Calculated properties

When a surface Si atom (bonded to 4 Ni and Si, and to O of the adsorbate; 0.1 Å above the adsorbate-free surface's top heavy atom) beside intact adsorbed CF3COOH on clean (010) face of orthorhombic NiSi (Pnma, shortest axis b) (coverage = 0.89/nm2) is calculated with r2SCAN+rVV10 (remark: the thin slab distorts; the surface is metastable, as it has a lower form; at best metastable, as a reacted form is lower), the shortest bond length Si-Ni is 2.28 Å, the longest bond length Si-Ni is 2.43 Å, the bond length Si-Si is 2.47 Å and the bond length Si-O (to the adsorbate) is 1.69 Å.